{"compound": "dicesium sodium ferricyanide (Cs2NaFe(CN)6)", "space_group": "P21/c", "method": "r²SCAN", "average QTAIM atomic volume of Cs [Å^3]": 39.9, "average QTAIM atomic volume of Na [Å^3]": 8.6, "average QTAIM atomic volume of Fe [Å^3]": 7.8, "average QTAIM atomic volume of C [Å^3]": 11.0, "average QTAIM atomic volume of N [Å^3]": 23.8}